Computed values

1. ScAu8Ag2, (100) surface slab, about 14 Å thick (on the ordered crystal's own axes), with Li for the outermost Ag: vdW-DF-cx WF 3.49 eV
2. Nb4VRu in P4/mmm, (101) facet, 9.0 Å film: r²SCAN+SOC WF 3.53 eV
3. VIrGa in P-62m, (10-10) facet, 18.6 Å film: r²SCAN+rVV10 WF 4.70 eV
4. Pt2Ni3Sn4 in P3m1, (11-20) surface, 8.3 Å film: vdW-DF3-opt2 WF 4.79 eV
5. WIr in P4/mmm, (110) facet, 9.7 Å film: r²SCAN+SOC WF 4.82 eV
6. Ca2RhAl3 in P63/mmc, (10-10) facet, 4.8 Å film: HSE12s WF 2.95 eV
7. MgPtIn in I4mm, (100) facet, 13.9 Å film: HSE06 WF 3.90 eV
8. LaAu2Zn2 in I4/mmm, (100) surface, 8.2 Å film: r²SCAN+SOC WF 3.65 eV
9. La4RuAu in C2/c, (110) facet, 13.9 Å film: PBEsol WF 2.88 eV
10. FeCo3Ge in Cmcm, (001) facet, 4.0 Å film: r²SCAN+rVV10 WF 4.62 eV
11. Mg3Sc4Ru in P4/mmm, (110) facet, 9.1 Å film: HSE06 WF 3.46 eV
12. MoGeSi in P4/nmm, (100) facet, 13.6 Å film: PBEsol WF 4.72 eV
13. YScAgCu, (110) surface slab, about 10 Å thick, with Lu for the outermost Y: optB88-vdW WF 3.58 eV
14. Y4NbN5 in I4, (110) surface, 5.3 Å film: HSE06 WF 2.41 eV
15. Sc2Cu2Bi in P4/mbm, (101) facet, 5.0 Å film: HSE06 WF 3.30 eV
16. PtPdZn4, (100) film, about 8 Å thick (on the ordered crystal's own axes): rVV10 WF 4.12 eV